Ti₆Be₂BC₆ [R-3m, rhombohedral]
functional: r2SCAN meta-GGA
phonon-limited resistivity at 300 K: 18.8 μΩ cm

Li₃CdZn₂In₃As₃P₃ [Pmm2, orthorhombic]
functional: r2SCAN meta-GGA
bulk modulus: 61 GPa

Zr₃B₄S [P6₃/mmc, hexagonal]
functional: r2SCAN meta-GGA
plasma energy in r2SCAN: 3.47 eV
resistivity at 300 K of a square wire 8 nm wide in r2SCAN: 32.8 μΩ cm
phonon-limited resistivity at 77 K by Ziman's formula in r2SCAN: 0.67 μΩ cm
Drude lifetime of the electrons at 300 K in r2SCAN: 38.2 fs
rise of the phonon-limited resistivity with temperature at 300 K in r2SCAN: 0.466 % per K
ratio of the highest to the lowest resistivity by direction in r2SCAN: 1.94

schafarzikite-type ZnSb₂O₄
functional: r²SCAN+rVV10
shear modulus: 17 GPa
Young's modulus: 45 GPa

Bi₂SiTe₄ [R-3m, rhombohedral]
functional: r²SCAN+rVV10
formation energy: -0.10 eV/atom

CsMg₆Al₅Te₁₄ [P1, triclinic]
functional: G₀W₀@r²SCAN
least direct gap by G0W0 from r2SCAN: 3.77 eV
excess of the least direct gap over the band gap by G0W0 from r2SCAN: 0.00 eV

CuAuTe [Pnma, orthorhombic]
functional: r2SCAN meta-GGA
net magnetic moment: 0.00 μB/atom

Li2GeS3 [Cmc21]
functional: HSE06 hybrid DFT
calculated band gap: 3.50 eV

Ca₂Rh₃In [R-3m, rhombohedral], (0001) surface plane
functional: r2SCAN meta-GGA
work function: 3.02 eV

YC [C2/m]
functional: r²SCAN+rVV10
shear modulus: 42 GPa
Young's modulus: 104 GPa

Ca₂YCu [Cmcm, orthorhombic], start: r²SCAN
functional: G₀W₀@r²SCAN
lifetime of electrons at 2 eV by G0W0: 2.7 fs
inelastic mean free path of electrons at 2 eV by G0W0: 0.8 nm
lifetime of holes at 2 eV by G0W0: 2.3 fs
inelastic mean free path of holes at 2 eV by G0W0: 1.1 nm
inelastic mean free path of electrons at 5 eV by G0W0: 0.2 nm

Cd₂AsP [Pca2₁, orthorhombic]
functional: HSE06 hybrid DFT
net magnetic moment: 0.00 μB/atom